DFT results

A Ga atom (bonded to 4 O; 3.90 Å from the defect) at an O vacancy holding one H (charge -1; as H on metal; the missing O was bonded to 3 Ga; nearest metals Ga at 1.5 Å, Ga at 1.5 Å, Ga at 1.8 Å, Ga at 3.3 Å and Ga at 3.5 Å) in amorphous Ga-Zn-O with Ga:Zn = 5:1 was studied in LAK on r²SCAN geometries (remark: such values missed their lab check; a learned potential made the glass; metals trap two of the electrons), where its quadrupole coupling C_Q of ⁷¹Ga equals -13.0 MHz.

Within HSE06 on r²SCAN geometries, a Ga atom (bonded to 5 O; to 4 O without the defect; 3.94 Å from the defect) at interstitial H (charge +1; as a hydroxyl; nearest metals Ga at 2.4 Å, Zn at 2.4 Å, Ga at 2.6 Å, Ga at 3.1 Å and Ga at 3.3 Å) in amorphous Ga-Zn oxide (Ga:Zn = 2:1) (remark: such values missed their lab check; a learned potential made the glass) is found to have a quadrupole coupling C_Q of ⁷¹Ga of -19.1 MHz.

A Ga atom (bonded to 4 O; 2.57 Å from the defect) at an O vacancy (charge +2; the missing O was bonded to 2 Ga and 1 Zn; nearest metals Ga at 1.7 Å, Ga at 2.0 Å, Zn at 2.3 Å, Ga at 2.6 Å and Ga at 2.7 Å) in amorphous Ga-Zn-O with Ga:Zn = 1:1 was studied in HSE06 on r²SCAN geometries (remark: such values missed their lab check; a learned potential made the glass; the sign means little, as η is near 1), where its quadrupole coupling C_Q of ⁷¹Ga equals 28.7 MHz.

Within LAK on r²SCAN geometries, a Ga atom (bonded to 4 O at 1.83 to 1.85 Å) in amorphous Ga2O3 (defect-free, quenched sample 6) (remark: such values missed their lab check; a learned potential made the glass; the sign means little, as η is near 1) is found to have a quadrupole coupling C_Q of ⁷¹Ga of -13.7 MHz.